According to WC, the (110) surface of BaY4In5 [P4/mmm] (5.3 Å film) (remark: doubtful) has a DOS near E_F (about ±0.2 eV) of 0.888 states/eV per atom.

According to GAM, a neutral W vacancy (next to 6 Ta and 2 Ti) in TiTa5W6 [C2/m] (24-atom cell) has a DOS near E_F (about ±0.4 eV) of 1.038 states/eV per atom.

According to DFT (r2SCAN), Ga2Al2TeSe5 [P1] (remark: doubtful) has a direction-averaged hole mass m_h (harmonic mean) of 0.500 m0.

At the DFT (PBEsol) level, pyrite-type SiN2(001) surface (6.7 Å slab) shows a fraction of incident light absorbed by the unsupported film at 589 nm of 0.000 % and a fraction of incident light absorbed by the unsupported film at 193 nm of 14.23 %.